Computed values

DFT-HSE06 run on spinel Ga2ZnO4 in Fd-3m, uniaxial [001] strain of -0.8% finished: average electron effective mass = 0.27 m₀
DFT-r2SCAN run on Ba2FeF6 in I4/mmm finished: ρ = 5.386 g/cm^3, mean nearest-neighbour (NN) spacing = 2.271 Å, cell length a = 4.215 Å, c = 15.43 Å, average of the 6 shortest interatomic distances from the Fe site = 2.049 Å